{"formula": "Cu2TiS3", "sg": "C2/m", "xc": "PET-OMAD-S (machine-learned potential)", "shear modulus (Hill average) [GPa]": 30.05, "Young's modulus (Hill average) [GPa]": 77.96, "Poisson's ratio (Hill average)": 0.297, "longitudinal speed of sound in a polycrystal [km/s]": 4.774, "transverse speed of sound in a polycrystal [km/s]": 2.565, "elastic Debye temperature [K]": 335.4}
{"formula": "Ca4Cu3AuGa2", "sg": "Cm", "case": "+2% (001) biaxial strain, out-of-plane dimension fixed", "xc": "r²SCAN", "lowest optical phonon at the zone centre (negative if imaginary) [cm⁻¹]": 57.29}
{"formula": "Sr2PdAg", "sg": "P4/mmm", "xc": "LDA", "volume [Å³ per atom]": 25.2}
{"formula": "SrAu2Sn2", "sg": "I4/mmm", "xc": "optPBE-vdW", "lowest optical phonon at the zone centre (negative if imaginary) [cm⁻¹]": 22.54}
{"formula": "ordered BaS0.5Se0.5", "sg": "R-3m", "xc": "GGA-PBEsol", "bulk modulus [GPa]": 43}
{"formula": "CsPdI3", "sg": "C2/m", "xc": "SevenNet-0 (machine-learned potential)", "remark": "doubtful: it relaxed to a cell whose proportions differ from the given one's by over 8%", "formation energy [eV per atom]": -0.94}
{"formula": "Co4PtNi", "sg": "P6/mmm", "case": "at 9 GPa", "xc": "r²SCAN", "volume [Å³ per atom]": 11.3}
{"formula": "ordered In0.25Al0.75Sb", "sg": "P-4m2", "xc": "GGA-PBEsol", "hole mass (harmonic mean over directions) [m_e]": 0.137, "shear modulus (Hill average) [GPa]": 26.51, "Young's modulus (Hill average) [GPa]": 67.79, "elastic constant C11 [GPa]": 91.80, "elastic constant C12 [GPa]": 23.03}
{"formula": "Ag2ZnPbTe4", "sg": "I-4", "xc": "LDA", "volume [Å³ per atom]": 31.2}
{"formula": "Ta2WB6", "sg": "R-3m", "xc": "HSE06", "density of states within about 0.2 eV of the Fermi level [states/eV per atom]": 0.307, "shear modulus (Hill average) [GPa]": 201.6, "Young's modulus (Hill average) [GPa]": 499.0, "elastic constant C11 [GPa]": 655.3, "elastic constant C12 [GPa]": 153.5, "elastic constant C13 [GPa]": 210.4}
{"formula": "Sr2InO4", "sg": "I4/mmm", "xc": "GGA-PBEsol", "formation energy [eV per atom]": -2.09}
{"formula": "CsRb3TlBr5", "sg": "P1", "xc": "GGA-PBEsol", "formation energy [eV per atom]": -1.67}